A neutral S vacancy (site 1 of 6) in CdHg3Zn2S6 (P3m1) (36-atom cell, from the pure elements) was studied in HSE06, where its E_form equals 1.89 eV.
Eu2Zn4SiGe3 (Amm2) was studied in HSE06, where its electronic DOS in a window of about ±0.4 eV centered on the Fermi energy equals 0.237 states/eV per atom, its spin polarisation of the electronic states near the Fermi level equals 20.59 % and its largest atomic spin magnetic moment equals 6.969 μ_B.
CuInCl4 (I-4, tetragonal) was studied in PBEsol, where its G_VRH equals 4.58 GPa, its VRH-averaged elastic modulus E equals 11.01 GPa, its single-crystal elastic constant C11 equals 8.50 GPa and its single-crystal elastic constant C12 equals 2.16 GPa.
Within HSE06, a neutral Se vacancy defect in manganese selenide (MnSe) (I-4m2, tetragonal) (32-atom supercell) is found to have a calculated max. energy gap near EF of 2.479 eV, a calculated energy gap between occupied and unoccupied states of 2.479 eV, a total spin moment ms of the cell of 0.000 μ_B and a largest atomic spin magnetic moment of 4.502 μ_B. In the lab, undoped MnSe (NaCl type, Fm-3m) shows a band gap of 2.5 eV.